trigonal Ca3Mg2Cu2As4(10-12) surface (P-3m1), a half-occupied layer of Ca termination above Cu by r2SCAN => shift of the outer Ca atoms toward the vacuum, relative to the slab midplane -0.54 angstrom
RbMgCl3 (P63/mmc), (10-10) surface, ending in half a plane of Rb2Cl2 over 2 Cl by r2SCAN+rVV10 => shift of the outer Rb atoms toward the vacuum, relative to the slab midplane -0.30 angstrom, shift of the outer Cl atoms toward the vacuum, relative to the slab midplane -0.07 angstrom
SrFe2P2 (I4/mmm), (001) surface, ending in half a plane of Sr over P by r2SCAN => shift of the outer Sr atoms toward the vacuum, relative to the slab midplane -0.40 angstrom
ZrMoO5 (C2/c), (001) surface, ending in half a plane of Zr over O by r2SCAN => shift of the outer Zr atoms toward the vacuum, relative to the slab midplane -1.65 angstrom
tetragonal TbCo2B2(103) surface (I4/mmm), Co termination above TbB2 by r2SCAN => shift of the outer Co atoms toward the vacuum, relative to the slab midplane -0.17 angstrom
Ruddlesden-Popper strontium orthotitanate(101) surface, a half-occupied layer of O termination above Sr by r2SCAN => shift of the outer O atoms toward the vacuum, relative to the slab midplane -0.02 angstrom
monoclinic Fe2Co3Ni2(001) surface (C2/m), a half-occupied layer of Co termination above Fe by r2SCAN => shift of the outer Co atoms toward the vacuum, relative to the slab midplane -0.22 angstrom
orthorhombic SmPdAl(100) surface (Pnma), Sm termination above Al by r2SCAN => shift of the outer Sm atoms toward the vacuum, relative to the slab midplane -0.15 angstrom
orthorhombic Ba2La2Se5(100) surface (Cmce), Ba termination above 2 Se by r2SCAN+rVV10 => shift of the outer Ba atoms toward the vacuum, relative to the slab midplane -0.18 angstrom
hexagonal BaGaGe(10-10) surface (P63/mmc), 0.5 Ba (out of 2 Ba) termination above Ga (out of GaGe), Ge (out of GaGe), 1.5 Ba (out of 2 Ba) and GaGe by r2SCAN => shift of the outer Ba atoms toward the vacuum, relative to the slab midplane 0.09 angstrom
hexagonal Ba3(BO3)P(0001) surface (P63/mmc), a half-occupied layer of P termination above Ba by r2SCAN => shift of the outer P atoms toward the vacuum, relative to the slab midplane -0.37 angstrom
triclinic SrCaCu(PO4)2(001) surface (P-1), Sr termination above 2 O by r2SCAN => shift of the outer Sr atoms toward the vacuum, relative to the slab midplane -0.35 angstrom
NbRu (P4/mmm), (101) surface, ending in NbRu over NbRu by r2SCAN => shift of the outer Ru atoms toward the vacuum, relative to the slab midplane -0.22 angstrom, shift of the outer Nb atoms toward the vacuum, relative to the slab midplane 0.05 angstrom
monoclinic Mo2As3(100) surface (C2/m), As termination above As and As by r2SCAN => shift of the outer As atoms toward the vacuum, relative to the slab midplane 0.12 angstrom
tetragonal Rh2VSn(001) surface (I4/mmm), a half-occupied layer of Rh termination above VSn by r2SCAN => shift of the outer Rh atoms toward the vacuum, relative to the slab midplane -0.33 angstrom
monoclinic Pb2PdBr6(001) surface (P21/c), Br termination above Br and Pb by r2SCAN+rVV10 => shift of the outer Br atoms toward the vacuum, relative to the slab midplane 0.15 angstrom
tetragonal ErCo2Si2(001) surface (I4/mmm), a half-occupied layer of Er termination above Si by r2SCAN => shift of the outer Er atoms toward the vacuum, relative to the slab midplane -0.38 angstrom
orthorhombic Cu2ZrF8(011) surface (I222), F termination above CuF by r2SCAN => shift of the outer F atoms toward the vacuum, relative to the slab midplane -0.35 angstrom
NaBeAs (P63/mmc), (11-24) surface, ending in NaBeAs over NaBeAs by r2SCAN => shift of the outer Na atoms toward the vacuum, relative to the slab midplane 0.15 angstrom, shift of the outer Be atoms toward the vacuum, relative to the slab midplane -0.40 angstrom, shift of the outer As atoms toward the vacuum, relative to the slab midplane 0.16 angstrom
tetragonal NaMgAs(101) surface (P4/nmm), Na termination above Mg by r2SCAN => shift of the outer Na atoms toward the vacuum, relative to the slab midplane -0.35 angstrom
ZrCuGeAs (P4/nmm), (112) surface, ending in As over Zr by r2SCAN => shift of the outer As atoms toward the vacuum, relative to the slab midplane 0.08 angstrom
orthorhombic BaDy2NiO5(100) surface (Immm), BaDy2NiO5 termination above BaDy2NiO5 by r2SCAN+U => shift of the outer Dy atoms toward the vacuum, relative to the slab midplane -0.17 angstrom, shift of the outer Ba atoms toward the vacuum, relative to the slab midplane -0.31 angstrom, shift of the outer Ni atoms toward the vacuum, relative to the slab midplane 0.01 angstrom
tetragonal TiTe4(110) surface (P4/mcc), Te termination above Te and Ti by r2SCAN+rVV10 => shift of the outer Te atoms toward the vacuum, relative to the slab midplane -0.09 angstrom
orthorhombic calcium gallate(110) surface (Pna21), a half-occupied layer of O termination above 2 O and Ga by r2SCAN => shift of the outer O atoms toward the vacuum, relative to the slab midplane -0.19 angstrom